DFT results

r2SCAN ΔSCF on r2SCAN+rVV10 geometries run on hydroxylated m-HfO2(-111) slab with 2.3 singly coordinated and 2.3 bridge-bonded OH groups per nm² of surface, O atom (bonded to C, and to Hf of the surface; accepting an H bond from O) of intact adsorbed 2,2,6,6-tetramethyl-3,5-heptanedione (enol), adsorbate coverage of 0.57 per nm² (remark: its lab check passed, but had no case like this; at best metastable, as a reacted form is lower) finished: O 1s binding energy (referenced to the vacuum level of the adsorbate-free surface, calibrated to one measured line) = 537.35 eV, binding energy offset of the oxygen 1s photoemission peak from the substrate's own peak = 2.14 eV, ΔBE_initial(O 1s) vs. substrate peak = 1.50 eV, ΔBE_final(O 1s) vs. substrate peak = 0.64 eV
HSE06 ΔSCF on r2SCAN+rVV10 geometries run on (101)-oriented α-cristobalite SiO2 with a single-silanol surface concentration of 4.9 × 10¹⁴ cm⁻², O atom (in C6H16HfN2O; bonded to Hf; accepting 2 H bonds from O) of the adsorbed product of the step O-Hf(NEtMe)3* + O → O-HfO(NEtMe)2* + NEtMe (earlier: Hf(NEtMe)4 binds at O-H and loses NEtMe as HNEtMe), adsorbate coverage of 0.61 per nm² (remark: its lab check passed, but had no case like this; the product may have lower forms) finished: O 1s binding energy (referenced to the vacuum level of the adsorbate-free surface, calibrated to one measured line) = 534.82 eV, binding energy offset of the oxygen 1s photoemission peak from the substrate's own peak = -3.13 eV
r2SCAN ΔSCF on r2SCAN+rVV10 geometries run on pristine rutile TiO2(110), surface O atom (bonded to H and 2 Ti; level with the adsorbate-free surface's top heavy atom) beside the adsorbed product of the step MeOH → OMe* + H* (MeOH dissociates at a bond to H), adsorbate coverage of 0.87 per nm² (remark: the product may have lower forms) finished: O 1s binding energy (referenced to the vacuum level of the adsorbate-free surface, calibrated to one measured line) = 537.27 eV, binding energy offset of the oxygen 1s photoemission peak from the substrate's own peak = 1.21 eV, ΔBE_initial(O 1s) vs. substrate peak = -0.03 eV, ΔBE_final(O 1s) vs. substrate peak = 1.24 eV
RPBE ΔSCF on r2SCAN+rVV10 geometries run on pristine copper (100) substrate, O atom (in C5O5W; bonded to C; one of 5 alike) of reacted W(CO)6 (split into C5O5W (on Cu) and CO (on Cu)), adsorbate coverage of 0.99 per nm² (remark: its lab check passed, but had no case like this; other products may be lower) finished: O 1s BE (vs. EF, one-point calibration to experiment) = 532.05 eV
PBEsol ΔSCF on r2SCAN+rVV10 geometries run on amorphous InGaZnO4 bearing 6.9 OH groups per square nanometer, O atom (in C6H17HfN2O; bonded to H and Hf) of the adsorbed product of the step O-Hf(NEtMe)3* + H2O → O-Hf(NEtMe)2(OH)* + HNEtMe (earlier: Hf(NEtMe)4 binds at O-H and loses NEtMe as HNEtMe), adsorbate coverage of 0.86 per nm² (remark: its lab check passed, but had no case like this; one small patch, and a learned potential made the glass; the surface is metastable, as it has a lower form; the product may have lower forms) finished: O 1s binding energy (referenced to the vacuum level of the adsorbate-free surface, calibrated to one measured line) = 535.96 eV, binding energy offset of the oxygen 1s photoemission peak from the substrate's own peak = 1.31 eV
PBEsol ΔSCF on r2SCAN+rVV10 geometries run on clean (100)-oriented MgO surface, surface O atom (bonded to 5 Mg, and to Si of the adsorbate; 0.1 Å above the adsorbate-free surface's top heavy atom) beside intact adsorbed SiH3(NMe2), adsorbate coverage of 0.71 per nm² (remark: its lab check passed, but had no case like this) finished: O 1s binding energy (referenced to the vacuum level of the adsorbate-free surface, calibrated to one measured line) = 535.48 eV, binding energy offset of the oxygen 1s photoemission peak from the substrate's own peak = 1.44 eV
HSE06 ΔSCF on r2SCAN+rVV10 geometries run on (0001)-oriented wurtzite-phase ZnO, surface-hydroxylated to 5.6 bridging OH groups/nm², surface O atom (bonded to H and Zn, and to C of the adsorbate; donating an H bond to O; 0.6 Å above the adsorbate-free surface's top heavy atom) beside intact adsorbed HCOOH, adsorbate coverage of 0.92 per nm² (remark: the slab has an unscreened polarization field; the slab's own field lowers the top's lines by roughly 0.2 eV against the substrate's; at best metastable, as a reacted form is lower; a bond of the surface opens) finished: O 1s binding energy (referenced to the vacuum level of the adsorbate-free surface, calibrated to one measured line) = 535.77 eV, binding energy offset of the oxygen 1s photoemission peak from the substrate's own peak = 2.66 eV
r2SCAN ΔSCF run on TiN(001)–amorphous ZrO2–TiN(001) junction with O added at an areal density of 5.2 nm⁻², O atom (bonded to 2 Zr at 1.96 to 2.11 Å with an angle of 120°; 1.4 Å from the defect's centre; 4.3 Å into the amorphous ZrO2 from the electrode's outer plane) at an O vacancy (4.1 Å into the amorphous ZrO2 from the electrode's outer plane) in a stack (remark: atoms' shifts narrowly missed their lab check; one small model of the interface; includes a wider rearrangement of the stack; atoms move off their sites; a lower structure may be missing; the oxide's binding energies are probably too high) finished: Fermi-level-referenced O 1s binding energy (calibrated with one measured line) = 530.22 eV
r2SCAN ΔSCF on r2SCAN+rVV10 geometries run on OH- and H-passivated Si(100)-2×1 (one of each per dimer, OH lining one side of the row and H the other), O atom (in a molecule with no bond to the surface; bonded to H and S; donating an H bond to O) of intact adsorbed MeSO3H, adsorbate coverage of 0.85 per nm² (remark: its lab check passed, but had no case like this; the surface is metastable, as it has a lower form; at best metastable, as a reacted form is lower) finished: O 1s binding energy (referenced to the vacuum level of the adsorbate-free surface, calibrated to one measured line) = 538.18 eV
PBEsol ΔSCF on r2SCAN+rVV10 geometries run on hydroxylated α-Al2O3(0001) (15.3 bridging OH/nm²), surface O atom (bonded to 2 Al, and to Co of the adsorbate; accepting an H bond from O; 0.1 Å below the adsorbate-free surface's top heavy atom) beside the adsorbed product of the step O-H* + CoCp2 → O-Co(C5H5)* + CpH, adsorbate coverage of 0.73 per nm² (remark: its lab check passed, but had no case like this; the program warned about the relaxation's electronic state; the product may have lower forms) finished: O 1s binding energy (referenced to the vacuum level of the adsorbate-free surface, calibrated to one measured line) = 533.29 eV, binding energy offset of the oxygen 1s photoemission peak from the substrate's own peak = -1.05 eV
r2SCAN ΔSCF on r2SCAN+rVV10 geometries run on GaN(0001) with 75% OH and 25% H2O on the top-layer Ga sites, surface O atom (bonded to Mo of the adsorbate; accepting an H bond from O; 1.6 Å above the adsorbate-free surface's top heavy atom) beside reacted MoF6 (turned into F6MoO (with O from the slab, on Ga)), adsorbate coverage of 0.95 per nm² (remark: its lab check passed, but had no case like this; the slab has an unscreened polarization field; the surface is metastable, as it has a lower form; the slab's own field lowers the top's lines by roughly 0.2 eV against the substrate's; other products may be lower; less sure, as electrons probably drifted into a level that the hole pulls down) finished: O 1s binding energy (referenced to the vacuum level of the adsorbate-free surface, calibrated to one measured line) = 536.97 eV
r2SCAN ΔSCF on r2SCAN+rVV10 geometries run on bare β-Si3N4(0001), O atom (in C4H10AlO; bonded to C and Al, and to Si of the surface) of the adsorbed product of the step AlMe2(OiPr) → AlMe(OiPr)* + Me*, coverage 0.67 per nm² (remark: its lab check passed, but had no case like this; the surface is metastable, as it has a lower form; the product may have lower forms) finished: O 1s binding energy (referenced to the vacuum level of the adsorbate-free surface, calibrated to one measured line) = 538.37 eV